Calculated properties

LaCoN3 in C2/m, point defect Fe_Co, 12.5% Fe | DFT-PBEsol | M_tot per cell 1 μ_B | maximum site-projected spin moment 0.767 μ_B
In2Ga2Al2N3AsP2 in P1 | hybrid DFT (HSE06) | mean density of states in a window of roughly ±0.4 eV centred on EF 0.064 states/eV per atom
Sr2Ag6Sn(11-20) surface in P-3m1, 11.9 Å film | r2SCAN+D3(BJ)-ATM (remark: doubtful: it includes the strain energy of another functional's geometry) | specific surface energy 0.90 J/m^2
TiS2 in I4_1/amd, point defect Fe_Ti, 1 in 8 | HSE12s | calculated energy of the lowest unoccupied state relative to the highest occupied state 0.000 eV | M_tot per cell 2.018 μ_B | maximum site-projected spin moment 2.899 μ_B